HSE06 hybrid DFT predicts that Os replacing Hf (Os_Hf) in monoclinic hafnium oxide (lowest-energy configuration for each charge state) (remark: the supercell may bias an open shell's anisotropy; not checked against measurements) has a thermodynamic transition level ε(+1/0) relative to the valence band maximum at a hydrostatic volumetric strain of -1.5% of 2.672 eV, a thermodynamic transition level ε(+1/0) relative to the valence band maximum at a hydrostatic volumetric strain of +1.5% of 2.668 eV, an ε(+1/0) − E_VBM at -2% biaxial (001) strain of 2.800 eV, an ε(+1/0) − E_VBM at +2% biaxial (001) strain of 2.593 eV, a CTL (+1/0) referenced to the valence band edge at -1% strain, uniaxial loading along [100] of 2.696 eV and a CTL (+1/0) referenced to the valence band edge at +1% strain, uniaxial loading along [100] of 2.621 eV.
HSE06 hybrid DFT gives interstitial Tc in diamond cubic Si (space group Fd-3m) (in its lowest form at each charge) a thermodynamic transition level ε(0/-1) relative to the valence band maximum at a hydrostatic volumetric strain of -1.5% of 0.953 eV, a thermodynamic transition level ε(0/-1) relative to the valence band maximum at a hydrostatic volumetric strain of +1.5% of 0.976 eV, an Ev-referenced 0/-1 charge-state transition energy at -2% biaxial strain in the (001) plane, most favourable orientation of 0.870 eV, an ε(0/-1) − E_VBM for the lowest-energy orientation under [110] uniaxial stress at -1% strain of 0.893 eV and an ε(0/-1) − E_VBM for the lowest-energy orientation under [110] uniaxial stress at +1% strain of 0.935 eV.
HSE06 hybrid DFT predicts that the complex formed by As replacing Si and a C-site vacancy (As_Si–V_C) in 4H-silicon carbide (lowest-energy configuration for each charge state) (remark: not checked against measurements) has a thermodynamic transition level ε(0/-1) relative to the valence band maximum at a hydrostatic volumetric strain of -1.5% of 2.421 eV, a thermodynamic transition level ε(0/-1) relative to the valence band maximum at a hydrostatic volumetric strain of +1.5% of 2.426 eV, an ε(0/-1) − E_VBM for the lowest-energy orientation under [100] uniaxial stress at -1% strain of 2.378 eV and an ε(0/-1) − E_VBM for the lowest-energy orientation under [100] uniaxial stress at +1% strain of 2.352 eV.
HSE06 hybrid DFT predicts that the complex formed by C replacing N and O replacing N (C_N–O_N) in β-silicon nitride (lowest-energy configuration for each charge state) (remark: the pair may not be bound; the supercell may bias an open shell's anisotropy; not checked against measurements) has a thermodynamic transition level ε(+1/0) relative to the valence band maximum at a hydrostatic volumetric strain of -1.5% of 1.190 eV, a thermodynamic transition level ε(+1/0) relative to the valence band maximum at a hydrostatic volumetric strain of +1.5% of 1.219 eV, an ε(+1/0) − E_VBM at -2% biaxial (001) strain of 1.136 eV, an ε(+1/0) − E_VBM at +2% biaxial (001) strain of 1.250 eV, an ε(+1/0) − E_VBM for the lowest-energy orientation under [100] uniaxial stress at -1% strain of 1.159 eV and an ε(+1/0) − E_VBM for the lowest-energy orientation under [100] uniaxial stress at +1% strain of 1.191 eV.